crystal & case & theory & remark & result \\
\hline
amorphous InGaZnO$_4$ surface at a coverage of 6.9 OH per nm² & surface Ga atom (bonded to 5 O; 4.4 Å below the adsorbate-free surface's top heavy atom) beside reacted SiMe3Cl (split into C3H9Si (on O) and Cl (on In)), θ = 0.86 nm⁻² & PBEsol ΔSCF on r2SCAN+rVV10 geometries & its lab check passed, but had no case like this; one small patch, and a learned potential made the glass; the surface is metastable, as it has a lower form; other products may be lower & binding energy offset of the gallium 2p3/2 photoemission peak from the substrate's own peak 0.31 eV \\
(111) surface of iridium with 25% of its fcc hollows occupied by oxygen in a 2×2 superstructure & Ga atom (in CH3Ga; bonded to C, and to 3 Ir of the surface) of reacted GaMe3 (split into CH3Ga (on Ir) and 2 × CH3 (on Ir)), θ = 0.98 nm⁻² & PBEsol ΔSCF on r2SCAN+rVV10 geometries & not checked against measurements; other products may be lower & core-level Ga 2p3/2 binding-energy shift (relative to Ga bonded to 3 C in gaseous GaMe3, after adding the adsorbate-free surface's work function) -0.94 eV \\
clean GaN(10$\bar{1}$0) surface & surface Ga atom (bonded to 3 N, and to O of the adsorbate; level with the adsorbate-free surface's top heavy atom) beside intact adsorbed EtOH, θ = 1.01 nm⁻² & HSE06 ΔSCF on r2SCAN+rVV10 geometries & its lab check passed, but had no case like this; at best metastable, as a reacted form is lower & binding energy offset of the gallium 2p3/2 photoemission peak from the substrate's own peak 0.33 eV \\
α-cristobalite SiO$_2$(101) slab with single (Q3) silanols at a coverage of 4.9 nm⁻² & Ga atom (bonded to O of the surface) of reacted GaMe (split into GaHO (with OH from the slab, with no bond to the surface) and CH3 (on Si)), θ = 0.61 nm⁻² & r2SCAN ΔSCF on r2SCAN+rVV10 geometries & not checked against measurements; other products may be lower & core-level Ga 2p3/2 binding-energy shift (relative to Ga bonded to C in gaseous GaMe) -0.36 eV; initial-state part of the Ga 2p3/2 shift (relative to Ga bonded to C in gaseous GaMe) 0.21 eV; final-state (screening) part of the Ga 2p3/2 shift (relative to Ga bonded to C in gaseous GaMe) -0.57 eV \\